DFT results

Task: estimate the DFT (r2SCAN) result for La2Pt3Al5 (Cmc2_1).
Answer: states at Fermi level with spin-orbit coupling 0.49 per eV per atom and cohesive energy with spin-orbit coupling 5.11 eV/atom

Q: What does DFT (r2SCAN) give for LaPt2Al4 (Pnma)?
A: The states at Fermi level with spin-orbit coupling is 0.34 per eV per atom and the cohesive energy with spin-orbit coupling is 5.12 eV/atom.

Task: estimate the DFT (r2SCAN) result for Zr3OsCu (Cmcm).
Answer: states at Fermi level with spin-orbit coupling 0.82 per eV per atom and cohesive energy with spin-orbit coupling 6.00 eV/atom

Task: estimate the DFT (r2SCAN) result for LaPdPtAl (R3m).
Answer: states at Fermi level with spin-orbit coupling 0.51 per eV per atom

Task: estimate the DFT (r2SCAN) result for LaZnSn (P-6m2).
Answer: states at Fermi level with spin-orbit coupling 0.56 per eV per atom

Task: estimate the DFT (r2SCAN) result for Sc3Ni4Sn4 (Immm).
Answer: states at Fermi level with spin-orbit coupling 0.57 per eV per atom

Task: estimate the DFT (r2SCAN) result for Sr2Ni3PdSn4 (P-4m2).
Answer: states at Fermi level with spin-orbit coupling 0.55 per eV per atom

Q: What does DFT (r2SCAN) give for ZrSiSb2 (Pm)?
A: The states at Fermi level with spin-orbit coupling is 0.04 per eV per atom.

Q: What does DFT (r2SCAN) give for RhAu2Zn (P4/mmm)?
A: The states at Fermi level with spin-orbit coupling is 0.52 per eV per atom.

Q: What does DFT (r2SCAN) give for NdPt2Ge2 (P4/nmm)?
A: The states at Fermi level with spin-orbit coupling is 0.49 per eV per atom.

Q: What does DFT (r2SCAN) give for HfPdCu (P4/nmm)?
A: The states at Fermi level with spin-orbit coupling is 0.32 per eV per atom.

Task: estimate the DFT (r2SCAN) result for MnAuZn6 (P4/mmm).
Answer: states at Fermi level with spin-orbit coupling 0.26 per eV per atom

Task: estimate the DFT (r2SCAN) result for YbOs2Al10 (Cmcm).
Answer: states at Fermi level with spin-orbit coupling 0.63 per eV per atom

Q: What does DFT (r2SCAN) give for TaNbCAs (P-3m1)?
A: The states at Fermi level with spin-orbit coupling is 0.31 per eV per atom.

Task: estimate the r2SCAN+rVV10 result for Ba6AsTe2Br3 (C2/m).
Answer: states at Fermi level with spin-orbit coupling 0.36 per eV per atom

Q: What does DFT (r2SCAN) give for Ca2RhCuSn4 (Amm2)?
A: The states at Fermi level with spin-orbit coupling is 0.34 per eV per atom.

Task: estimate the r2SCAN+rVV10 result for K3Ag2PbCl9 (P-3m1).
Answer: states at Fermi level with spin-orbit coupling 0.33 per eV per atom

Task: estimate the DFT (r2SCAN) result for TaCo2Ni (I-4m2).
Answer: states at Fermi level with spin-orbit coupling 0.51 per eV per atom and cohesive energy with spin-orbit coupling 5.49 eV/atom

Task: estimate the DFT (r2SCAN) result for LaYIr2Ga2 (P-3m1).
Answer: states at Fermi level with spin-orbit coupling 0.59 per eV per atom

Q: What does DFT (r2SCAN) give for Ga3Sn (Fm-3m)?
A: The states at Fermi level with spin-orbit coupling is 0.46 per eV per atom.

Task: estimate the DFT (r2SCAN) result for ZrPd3Au2 (Cmmm).
Answer: states at Fermi level with spin-orbit coupling 0.33 per eV per atom

Task: estimate the DFT (r2SCAN) result for Y4CTe2S (P2/m).
Answer: states at Fermi level with spin-orbit coupling 0.33 per eV per atom

Q: What does r2SCAN+U give for Fr2Cu3FeF12 (C2/m)?
A: The states at Fermi level with spin-orbit coupling is 0.10 per eV per atom.

Task: estimate the r2SCAN+rVV10 result for AgVTe4 (C2/m).
Answer: states at Fermi level with spin-orbit coupling 0.24 per eV per atom

Q: What does DFT (r2SCAN) give for La2Pd4AuSi3 (P-4m2)?
A: The states at Fermi level with spin-orbit coupling is 0.55 per eV per atom.

Task: estimate the DFT (r2SCAN) result for Mg4Pd5Sn4 (R3m).
Answer: states at Fermi level with spin-orbit coupling 0.40 per eV per atom

Task: estimate the DFT (r2SCAN) result for Zr3Au2Ga4 (C2/m).
Answer: states at Fermi level with spin-orbit coupling 0.44 per eV per atom

Q: What does DFT (r2SCAN) give for Hg3RuF6 (P-31m)?
A: The states at Fermi level with spin-orbit coupling is 0.18 per eV per atom.

Q: What does DFT (r2SCAN) give for Co21Sn2B6 (Fm-3m)?
A: The states at Fermi level with spin-orbit coupling is 0.92 per eV per atom.

Q: What does DFT (r2SCAN) give for Ag5Au (Amm2)?
A: The states at Fermi level with spin-orbit coupling is 0.28 per eV per atom.

Task: estimate the DFT (r2SCAN) result for Ti2NbTe (P4/mmm).
Answer: states at Fermi level with spin-orbit coupling 0.67 per eV per atom

Q: What does DFT (r2SCAN) give for NiPd2Te4 (C2/m)?
A: The states at Fermi level with spin-orbit coupling is 0.48 per eV per atom.